Calculated properties

crystal	space group	method	result
V	Im-3m	r²SCAN	density of electronic states g(E) within roughly 0.2 eV on either side of the Fermi level 1.660 states/eV per atom; mean Fermi velocity ⟨vF⟩ 4.136 10⁵ m/s
CdSnO₂	P4/mmm, #123	GGA-PBE	density of electronic states g(E) within roughly 0.2 eV on either side of the Fermi level 0.126 states/eV per atom
MoAl₂	I4/mmm, #139	vdW-DF-C09	density of electronic states g(E) within roughly 0.2 eV on either side of the Fermi level 0.939 states/eV per atom; mean Fermi velocity ⟨vF⟩ 3.022 10⁵ m/s
ordered ZnTe₀.₇₅Se₀.₂₅	Pm3̄m, #221	LDA	density of electronic states g(E) within roughly 0.2 eV on either side of the Fermi level 0.431 states/eV per atom